Simulation summary

Within r2SCAN+D3(BJ)-ATM, Mg2Y2Cu2As3P in Cm is found to have an E_mix (ref. MgYCuP2 and MgYCuAs2, both P3m1) of 9.281 meV/atom.